First-principles data

| compound | symmetry | system | theory | HSE06+G0W0 offset of the lowest empty d level above the conduction band minimum [eV] |
|---|---|---|---|---|
| Ni₃HgXeO₈ | R3̄m | start: HSE06 | spin-polarised G₀W₀@HSE06 | 1.99 |
| GaMnZnCuO₄ | I4̄ | start: HSE06 | spin-polarised G₀W₀@HSE06 | 4.09 |
| ScFeZn₇O₁₀ | R3m | start: HSE06 | spin-polarised G₀W₀@HSE06 | 0.47 |
| AgCO₂F₂ | P2₁/c | start: HSE06 | spin-polarised G₀W₀@HSE06 | 0.00 |
| Ag2RhCO2F6 | P-1 | start: HSE06 | spin-polarised G₀W₀@HSE06 | 0.00 |
| FeCuLa₂O₆ | R3̄ | start: HSE06 | spin-polarised G₀W₀@HSE06 | 0.00 |
| Mg6Ni3Fe2O12 | C2 | start: HSE06 | spin-polarised G₀W₀@HSE06 | 0.00 |
| NiPbO₃ | R3̄ | start: HSE06 | spin-polarised G₀W₀@HSE06 | 3.60 |
| Fe3Ta2Mo2O12 | P1 | start: HSE06 | spin-polarised G₀W₀@HSE06 | 0.00 |
| Rb2Fe2O3 | Cm | start: HSE06 | spin-polarised G₀W₀@HSE06 | 1.14 |
| NiK₂N₂H₂ | C2/m | start: HSE06 | spin-polarised G₀W₀@HSE06 | 0.00 |
| Cr₄FeNaS₈ | Cm | start: HSE06 | spin-polarised G₀W₀@HSE06 | 0.00 |
| GaV2O6 | Cm | - | spin-polarised G₀W₀@HSE06 | 0.00 |
| rhombohedral FeF₃ | R3̄c | start: HSE06 | spin-polarised G₀W₀@HSE06 | 0.00 |
| Ni2Sn3O8 | R-3m | start: HSE06 | spin-polarised G₀W₀@HSE06 | 1.13 |
| VMn₃O₄ | Cmmm | start: HSE06 | spin-polarised G₀W₀@HSE06 | 1.82 |